According to DFT-HSE06, BaIrO3 (C2/c) has a formation energy of -1.57 eV per atom.
According to DFT-HSE06, the (11-20) surface of Zr2GaC (R3m) (8.2 Å film) (remark: doubtful: it includes the strain energy of another functional's geometry) has a surface energy σ of 2.05 J/m^2.
At the r²SCAN+SOC level, Pb_Mo in Hf2MoPd (P4/mmm, no. 123) (substituted fraction x = 1/8) (remark: doubtful: it includes the strain energy of another functional's geometry) shows a substitutional energy of 0.84 eV.
According to DFT-PBEsol, neutral V_Si (site 4 of 6) in Si11C (P-4m2, no. 115) (supercell of 48 atoms, under silicon-rich conditions) has a formation energy E_f of 2.87 eV.
According to optB86b-vdW+U+SOC, a (100) slab of PrAgSb2 (P4/nmm, no. 129) (4.3 Å slab) has a net magnetization of 0.52 μ_B/atom.
According to DFT-PBEsol, a (0001) slab of rhombohedral neodymium oxyfluoride (R-3m, no. 166) (19.5 Å slab) (remark: doubtful: the run may have ended in a false, metastable or unconverged electronic or spin state) has an E_vac − E_VBM of 4.04 eV.
At the DFT-PBEsol level, a (001) slab of VPd (~12 Å thick) shows a lattice parameter a of 3.058 Å, a ⟨dNN⟩ of 2.571 Å and a z_max − z_min of the atomic positions of 10.13 Å.
According to DFT-HSE06, a (11-20) slab of CdIn4Sb4S (R3m, no. 160) (4.5 Å slab) has an E_vac − E_VBM of 5.26 eV.